Calculated properties

At the BEEF-vdW on rescaled rev-vdW-DF2 geometries level, interstitial N in the subsurface of Sc-terminated ScSi(010) (axes c < a < b, the most weakly bound atom of an adsorbed layer of 10.3 N atoms/nm² (6 per cell), with the others left on the surface, most stable site 2.15 to 4.3 Å deep) (remark: the same calculation in rev-vdW-DF2 missed its lab check on pure metals; a host atom moved far off its site) shows an energy with respect to surface-adsorbed N of 0.41 eV. At the RPBE on rescaled rev-vdW-DF2 geometries level, N_i below the Mo/Si-terminated tetragonal MoSi2(110) surface (subsurface interstitial) (the most weakly bound atom of an adsorbed layer of 5.6 N atoms/nm² (3 per cell), with the others left on the surface, most stable site up to 2.15 Å deep) (remark: the same calculation in rev-vdW-DF2 missed its lab check on pure metals; metastable, as a structure with another adatom moved lies lower) shows an energy with respect to surface-adsorbed N of 1.23 eV. At the BEEF-vdW on rescaled rev-vdW-DF2 geometries level, interstitial N in the subsurface of Si-terminated TaSi2(10-12) (the most weakly bound atom of an adsorbed layer of 9.8 N atoms/nm² (10 per cell), with the others left on the surface, most stable site 2.15 to 4.3 Å deep) (remark: the same calculation in rev-vdW-DF2 missed its lab check on pure metals; the layer reconstructs the surface, and other reconstructions may be lower) shows an energy with respect to surface-adsorbed N of 2.00 eV. At the RPBE on rescaled rev-vdW-DF2 geometries level, subsurface interstitial N under the Si-terminated PtSi(011) surface (axes b < a < c, 1.3 N atoms/nm², most stable site up to 2.37 Å deep) (remark: the same calculation in rev-vdW-DF2 missed its lab check on pure metals; a whole plane shifted sideways, so it may depend on the slab's size; reference state: metastable, as a structure with a displaced host atom lies lower) shows an energy with respect to surface-adsorbed N of -0.17 eV. At the r2SCAN+rVV10 on rescaled rev-vdW-DF2 geometries level, subsurface N_i beneath Ni/Si-terminated NiSi(010) (axes b < a < c, the most weakly bound atom of an adsorbed layer of 5.2 N atoms/nm² (3 per cell), with the others left on the surface, most stable site 2.15 to 4.3 Å deep) (remark: the same calculation in rev-vdW-DF2 missed its lab check on pure metals) shows an energy with respect to surface-adsorbed N of 2.77 eV. According to rev-vdW-DF2, subsurface interstitial N in stepped Ru(10-15) (the most weakly bound atom of an adsorbed layer of 4.9 N atoms/nm² (5 per cell), with the others left on the surface, most stable site 2.15 to 4.3 Å deep) (remark: this method missed its lab check on pure metals) has an energy with respect to surface-adsorbed N of 2.56 eV. At the rev-vdW-DF2 level, nitrogen interstitial in the subsurface region of tetragonal WSi2(112) (Si-terminated) (the most weakly bound atom of an adsorbed layer of 9.7 N atoms/nm² (8 per cell), with the others left on the surface, most stable site 2.15 to 4.3 Å deep) (remark: this method missed its lab check on pure metals; the layer reconstructs the surface, and other reconstructions may be lower; reference state: metastable, as a structure with one of the layer's atoms under the surface lies lower) shows an energy with respect to surface-adsorbed N of 2.45 eV.